r²SCAN predicts that a Ta-on-Zr substitution (Ta_Zr) (8-fold site) in Zr₅GaSn₃ (P6₃/mcm, hexagonal) (1 of 20 replaced) has a lattice parameter a of 8.675 Å, a lattice parameter c of 5.870 Å, a mean dopant-site bond length (CN = 8) of 2.992 Å and a relative change in volume per atom of -0.851 %. HSE predicts that Hg6SeSTe4 (Cm) has a calculated band gap of 0.0 eV. HSE gives the (001) surface of MgNi4As2 (P42/mnm) (9.1 Å film) a work function Φ of 4.8 eV. DFT-LDA gives Zn at a substitutional site (Zn_Sn) in alpha-Sn (Fd3̄m, cubic) (1 of 32 replaced) (remark: doubtful) a density of states within about 0.4 eV of the Fermi energy of 0.280 states/eV per atom. DFT-LDA gives Co2Ag (P-3m1) a density of states within about 0.2 eV of the Fermi energy of 0.817 states/eV per atom, a spin polarization near the Fermi level of -58.36 % and a largest local spin magnetic moment μ_spin of 1.611 μ_B. HSE gives a neutral vacancy on the Si sublattice (V_Si) (site 5 of 5) in Ge₂Si₉C (Cm, monoclinic) (36-atom supercell, elemental reference states) (remark: doubtful: it includes the strain energy of another functional's geometry) a formation enthalpy of 3.0 eV. HSE gives the (101) facet of Pt₄GaSn (P4/mmm, tetragonal) (3.4 Å thick layer) (remark: doubtful: it includes the strain energy of another functional's geometry) a surface formation energy of 1.2 J m⁻². SevenNet-0 (machine-learned potential) gives the (10-10) surface of Ni5Si (P-62m) (7.3 Å film) a surface formation energy of 1.9 J m⁻². DD-r2SCANH gives CaSiN₂ (I4̄2d, tetragonal) a calculated largest spacing between adjacent energy levels near the Fermi level of 6.217 eV and a calculated E_LUMO − E_HOMO of 6.217 eV. In the lab, CaSiN2 (orthorhombic, Pbca) shows an optical gap of 4.16 eV (powder, diffuse reflection spectrum). DFT-LDA predicts that NaMg₁₅C₂₄ (Cm, monoclinic) (remark: doubtful: the moment doesn't fit the electron count, so bands are partly filled on this k-mesh) has a calculated largest spacing between adjacent energy levels near the Fermi level of 1.544 eV and a calculated E_LUMO − E_HOMO of 0.000 eV. PET-OMat-S (machine-learned potential) gives Hf2Se3 (C2/c) an atomic volume of 23 Å³/atom. r²SCAN predicts that the (101) facet of Ta₄VMn₅ (P4/mmm, tetragonal) (11.7 Å thick layer) has a density of states within about 0.2 eV of the Fermi energy of 0.499 states/eV per atom.